{"compound": "amorphous InGaZnO4", "system": "O atom (neighbours Ga at 1.87 Å (which has 4 O), Ga at 2.02 Å (5 O), In at 2.27 Å (6 O), In at 2.45 Å (6 O)), defect-free, quenched sample 4, 1 eV broadening, energy scale calibrated to ZnO's measured peak", "method": "r2SCAN with a full core hole", "remark": "such values missed their lab check; a learned potential made the glass", "E_onset (O K-edge, σ = 0.25 Mb) [eV]": 532.29, "absorption-weighted mean photon energy ⟨E⟩ at the O K edge from 528 to 548 eV [eV]": 538.54, "O K-edge XANES peak energy (peak 1 of 2) [eV]": 534.6, "photon energy of O K-edge absorption peak 2 of 2 [eV]": 537.7}